conversion of adsorbed CH3CH and adsorbed oxygen into adsorbed CH2CH and adsorbed OH on Ru(10-11); harmonic transition-state theory on r2SCAN+rVV10//rev-vdW-DF2 (remark: the same calculation in rev-vdW-DF2 missed its lab check on barriers); log10 of the forward rate constant in s⁻¹ (200 °C, per site at unit coverages): 0.3; log10 of the forward rate constant in s⁻¹ (300 °C, per site at unit coverages): 2.4; log10 of the forward rate constant in s⁻¹ (400 °C, per site at unit coverages): 3.9; log10 of the backward rate constant in s⁻¹ (300 °C, per site at unit coverages): 4.9
Mo(CH2CHCH2)4* → Mo(CH2CHCH2)3(CH2CHCH)* + H* on Mo(110); harmonic transition-state theory on r2SCAN+rVV10//rev-vdW-DF2 (remark: the same calculation in rev-vdW-DF2 missed its lab check on barriers; the barrier may be too low, as DFT didn't follow the whole path); log10 of the forward rate constant in s⁻¹ (200 °C): 6.5; log10 of the forward rate constant in s⁻¹ (300 °C): 7.6; log10 of the forward rate constant in s⁻¹ (400 °C): 8.4; log10 of the backward rate constant in s⁻¹ (300 °C, per site at unit coverages): -33.4; log10 of the reaction probability per collision from the gas (300 °C): 0.0